First-principles data

formula & space group & case & method & remark & result \\
\hline
KCrSeTe & R3m & neutral H interstitial, 28-atom cell & DFT-PBEsol & - & net spin magnetisation per cell 20 Bohr magnetons; largest single-site spin moment (m_max) 2.999 Bohr magnetons \\
Sr2PdAl & R3m & (11-20) surface, 17.4 Å film & SG4 & doubtful: it includes the strain energy of another functional's geometry & surface formation energy 0.69 J m⁻² \\
Nb4W3C3N4 & P3m1 & Zr substituting for W (site 3 of 3), 16.7% Zr & DFT-HSE06 & - & average DOS within approximately ±0.4 eV of the Fermi level 0.194 states/eV per atom \\
orthorhombic Cu3PdTa6 & No. 38 & - & EAM (force field) & - & polycrystalline transverse sound velocity 1.762 km s⁻¹; θD from the mean sound velocity 233.1 K \\
trigonal H6LiMnRb2 & No. 164 & - & DFT-HSE06 & - & volume 14.9 Å³/atom \\
tetragonal BaRh2Zn2 & No. 139 & neutral rhodium-site vacancy (V(Rh)), 25-atom cell & DFT-PBEsol & - & mean radial displacement of the defect's first coordination shell (positive outward) -0.169 Å; largest displacement magnitude among host-lattice atoms 0.205 Å \\
(010) monoclinic Mn2O7Ta2 surface & No. 12 & 8.9 Å film & HSE12s & not the ground state & largest single-site spin moment (m_max) 4.638 Bohr magnetons \\
orthorhombic CdCu4Pb2Te8Zn & No. 38 & - & DFT-r2SCAN & doubtful: it includes the strain energy of another functional's geometry & E_form -0.24 eV/atom \\